polar orthorhombic HfO₂ (space group 29) with cation-site Gd at 6.25% and compensating O vacancies on 1.56% of the O sublattice, zero external stress, single Hf₃₀Gd₂O₆₃ SQS cell, concerted ferroelectric switching by O migration across the cation layers via Pbcm | HSE06 on r2SCAN+rVV10 geometries (remark: 4f levels left out) | theoretical bandgap energy (at the transition state): 4.84 eV
Mo (Im-3m), cleavage through a sheet of interstitial H in the (110) plane, 3.56 H per nm² or 1 per 4 primitive cells of the plane, neutral cell, cut between atomic planes 2.23 Å apart | r²SCAN | segregation energy per H atom from the bulk to the relaxed fracture surface (negative for an embrittler): -1.40 eV | change in relaxed work of separation ΔW_sep/W_sep,0 relative to the pure crystal: -13.1 %
amorphous Al₂O₃ with 7.2 OH groups/nm², F atom (bonded to Hf; one of 3 alike) of intact adsorbed HfF4, areal coverage of 0.90 per square nanometer | r2SCAN on r2SCAN+rVV10 geometries (remark: one small patch, and a learned potential made the glass; the surface is metastable, as it has a lower form; a bond of the surface opens) | F Bader charge (ground state): -0.70 e | Bader charge on F in the core-hole state, including the charge of the hole: 0.05 e | Bader electrons gained by the adsorbate upon core-hole creation (overestimates the charge transfer): 0.16 | spread of initial-state F 1s binding-energy shifts over like sites (maximum minus minimum): 0.42 eV
clean copper (111) surface, reaction Ru(EtCp)2 → C14H17Ru* + H* (by C-H scission; Ru(EtCp)2 = bis(ethylcyclopentadienyl)ruthenium) at a full inhibitor layer of 1,3-dimethylimidazol-2-ylidene (bound by IMe → C5H7N2* + ½ H2; 3.4 per nm²), 10 Pa gas pressure, 1.48 nm² cell | transition-state theory on r2SCAN+rVV10 (remark: not checked against measurements; an unconfirmed saddle; assumes that the H is carried off; the inhibitors move aside, over an unknown barrier; with estimated vibrations) | log10(net TOF / s⁻¹) at 150 °C, without competing reactions: -19.4 | log10(net TOF / s⁻¹) at 250 °C, without competing reactions: -15.8 | log10(net TOF / s⁻¹) at 350 °C, without competing reactions: -13.4
ZnO (zinc oxide), P replacing O, charge 0, spin 1/2, about C1 symmetry, nucleus: Zn with 3 O at 1.94 to 1.97 Å and 1 P at 2.27 Å, 2.27 Å from the atom with the most spin | DD-PBE0 on HSE06 geometries (remark: the isotropic part lacks core polarization) | a_iso(⁶⁷Zn): 15.8 MHz | ⁶⁷Zn anisotropic hyperfine constant b (A∥ = a + 2b): 5.76 MHz
fcc Cu(111) / Ti-terminated Mn5Si3-type Ti5Si3(10-10) junction, stacking from bottom to top, 20:3 coincidence cell, strain ≤ 1.8%, close-packed rows rotated by 3° from one crystal to the next | GGA-PBEsol (remark: the same calculation in r2SCAN missed its lab check; an idealized interface) | Wad of the Cu/Ti₅Si₃ interface with Cu below: 3.33 J m-2
hydroxylated α-cristobalite SiO₂(101) (single silanols, 4.9 OH/nm²), C atom (in a molecule with no bond to the surface; bonded to 3 H and Si; one of 3 alike) of intact adsorbed SiMe3(NMe2), areal coverage of 0.61 per square nanometer | PBEsol ΔSCF on r2SCAN+rVV10 geometries (remark: not checked against measurements) | ΔEB(C 1s) relative to C bound to one Si and 3 H in gaseous (CH3)3SiN(CH3)2: 0.00 eV
the reaction 4/3 RuOF4(g) + 2/3 Si2H6(g) → Ru(s) + 1/3 RuO4(g) + 4/3 SiF4(g) + 2 H2(g) | ωB97M-V with measured sublimation enthalpies (remark: this method missed its lab check) | ΔH(298 K) of reaction: -12.83 eV
gaseous (tert-butylimido)tris(ethylmethylamido)tantalum (Ta(NtBu)(NEtMe)3), C atom (bonded to 3 H and C; C-C 1.52 Å; one of 3 alike), free molecule | r2SCAN on r2SCAN+rVV10 geometries | C Bader charge (ground state): 0.02 e | Bader charge on C in the core-hole state, including the charge of the hole: -1.09 e | spread of initial-state C 1s binding-energy shifts over like sites (maximum minus minimum): 0.09 eV
amorphous HfO2 with 6.7 OH per nm², reaction [C6H5S]* + HfCp(NMe2)3 → NMe2* + [C6H5S]Hf(C5H5)(NMe2)2 (HfCp(NMe2)3 = (cyclopentadienyl)tris(dimethylamido)hafnium) at a full inhibitor layer of benzenethiol (bound by PhSH + OH* → C6H5S* + H2O; 4.2 per nm²), 1.19 nm² cell | ωB97M-V//r2SCAN+rVV10 (remark: not checked against measurements; a higher saddle may lie on the way; from a constrained structure, not a true saddle; one patch of a glass that a learned potential made) | ETS − E(separated reactants): 2.10 eV | activation barrier from the adsorbed state: 3.05 eV
COH(a) → OH(a) + C(a) on a tetragonal MoSi₂(112) slab terminated by Si | r2SCAN+rVV10//rev-vdW-DF2 (remark: the same calculation in rev-vdW-DF2 missed its lab check) | activation energy from the adsorbed reactant: 1.21 eV
Si-N hydrolysis in Si(NH₂)₃-NHSiH₃ (SiN cluster model, aqueous, ethylenediamine-assisted), 3 additional explicit water molecules, 1 M etchant, associative mechanism | ωB97M-V/SMD//B3LYP-D4 (remark: this method missed its lab check; the change with temperature is unreliable; probably overstates the barrier, as another protonated group would leave first; ωB97M-V's Si-N barriers are far below those from measured etch rates) | ΔG‡ at 80 °C (maximum rise in G from the reactants or any prior minimum): 77.9 kJ mol⁻¹ | log₁₀(k_TST/s⁻¹) per bond (80 °C, [etchant] = 1 M): 1.3
elementary step cyclo[CH₂CH₂CH₂CH₂CH₂CH₂]_ads → cyclo[CH₂CH₂CH₂CH₂CH₂CH]_ads + H_ads at the Al-terminated Al₃Ti(110) surface | rev-vdW-DF2 | transition-state C–H bond length for the bond being broken: 1.74 angstrom | abs(ν_imag) at the TS, rigid slab: 1079 cm^-1 | q_ads(TS), net Bader charge: -0.98 e | E_ZPE(TS) − E_ZPE(IS): -0.20 eV
Si (silicon), Ga–Ga complex (Ga(Si)–Ga(Si)), charge 0, atom: Si with 3 Si at 2.34 to 2.37 Å and 1 Ga at 2.36 Å, 2.4 Å from the defect | r2SCAN ΔSCF (remark: such values missed their lab check; one k-point can split like atoms by about 0.3 eV; the frozen core may make Si's shifts 10 to 20% too large) | Si 2p core-level binding energy shift from the defect-free crystal: -0.31 eV | Si 2p initial-state CLS vs. defect-free bulk: -0.24 eV | final-state term of the Si 2p CLS (referenced to the defect-free bulk): -0.07 eV
Cu2O(100) with 5.6 bridging OH per nm² (a model of copper's native oxide), reaction O-[C3H9Si]* + Ru(EtCp)2 → O-Ru(EtCp)* + [C3H9Si]EtCp (Ru(EtCp)2 = bis(ethylcyclopentadienyl)ruthenium) at a full inhibitor layer of (dimethylamino)trimethylsilane (bound by SiMe3(NMe2) + H* → SiC3H9* + C2H7N; 2.8 per nm²), 1.43 nm² cell, gas at 10 Pa | transition-state theory on HSE06-D3(BJ)//r2SCAN+rVV10 (remark: not checked against measurements; from a constrained structure, not a true saddle; with estimated vibrations) | log10 of the first-order rate constant for reaction of the adsorbed species, in s⁻¹, at 250 °C: -45.1
β-silicon nitride, Ge replacing N, charge -2, spin 1/2, on the N site with 3 Si at a mean 1.74 Å, about Cs symmetry, nucleus: Ge with 3 Si at 2.19 to 2.22 Å, part of the defect, 2.19 Å from the atom with the most spin | HSE (remark: this charge is never the stable one; the isotropic part lacks core polarization) | isotropic ⁷³Ge hyperfine constant: 2.21 MHz | ⁷³Ge dipolar hyperfine constant T (A∥ = a_iso + 2T): 0.21 MHz
bare RuAl(110), F atom (in F4W; bonded to W; one of 2 alike) of reacted WF6 (split into F4W (on Al and Ru) and 2 × F (on Al and Ru)), coverage 1.00 per nm² | r2SCAN on r2SCAN+rVV10 geometries (remark: other products may be lower) | F Bader charge (ground state): -0.63 e | Bader charge on F in the core-hole state, including the charge of the hole: 0.01 e | Bader electrons gained by the adsorbate upon core-hole creation (overestimates the charge transfer): 0.77 | spread of initial-state F 1s binding-energy shifts over like sites (maximum minus minimum): 0.21 eV
4H-silicon carbide (P6₃mc, #186), Cu replacing Si, 4H polytype, charge -2, spin 1/2, on the hexagonal site of Si, about Cs symmetry, nucleus: Si with 4 C at 1.81 to 1.91 Å, 3.08 Å from the atom with the most spin, mean of 2 alike | HSE | ∫(ρ↑ − ρ↓) dV over the atom's Voronoi cell: 0.004 electrons | l = 0 projected spin population in the atom's PAW sphere: 0.001 electrons | Np↑ − Np↓ in the atom's PAW sphere: 0.002 electrons
gas-phase dissociation Si(tBu)F3 → Si(tBu)F2 + F | r2SCAN-D4//ωB97X-D3(BJ) (remark: not checked against measurements) | BDE at 0 K: 6.85 eV
single Ag adatom on a clean TiN(111) slab terminated by Ti | transition-state theory on RPBE with rev-vdW-DF2's prefactor (remark: the same calculation in r2SCAN+rVV10 missed its lab check on barriers; the program warned about an electronic state; the slab's magnetism may be an artefact; only a scale, as the barrier is under 3 kT) | Γ_hop per path in the easiest direction at 25 °C: 8.9e+10 s⁻¹ | Γ_hop per path in the easiest direction at 100 °C: 1.5e+11 s⁻¹ | Γ_hop per path in the easiest direction at 250 °C: 2.6e+11 s⁻¹ | Γ_hop per path in the easiest direction at 400 °C: 3.6e+11 s⁻¹
reaction AlH₃(AsH₃)(g) + e⁻ → AlH₃(g) + AsH₃⁺(g) + 2e⁻ | ωB97M-V//ωB97X-D3(BJ) (remark: not checked against measurements) | thermodynamic threshold (T = 0 K): 10.13 eV
nitrogen–calcium neutral-atom pair in isolation, lowest electronic state found, relative to the separated-atom limit | scalar-relativistic Hartree-Fock (remark: not checked against measurements) | interaction energy at a separation of 0.9 Å: 43.31 eV | interaction energy at a separation of 1 Å: 27.13 eV | interaction energy at a separation of 1.1 Å: 17.66 eV | interaction energy at a separation of 1.2 Å: 12.18 eV | interaction energy at a separation of 1.3 Å: 8.762 eV | interaction energy at a separation of 1.4 Å: 6.390 eV
the reaction Ni(iPr-dad)2(g) + Si2H6(g) → NiSi2(s) + iPr-dad(g) + CH3CHCH2(g) + CH2CCH2(g) + 2 HCN(g) + 5 H2(g), iPr-dad: 1,4-diisopropyl-1,4-diazabutadiene | ωB97M-V with measured sublimation enthalpies and rev-vdW-DF2's formation energy of the solid (remark: this method missed its lab check) | ΔH(298 K) of reaction: 3.42 eV
layered hexagonal (held flat) AlN with Be on 4.17% of the cation sites and O on 4.17% of the anion sites, stress-free, one quasi-random Al46Be2N46O2 cell | GGA-PBEsol (remark: the same calculation in HSE06 missed its lab check) | theoretical bandgap energy (counting any defect levels): 3.31 eV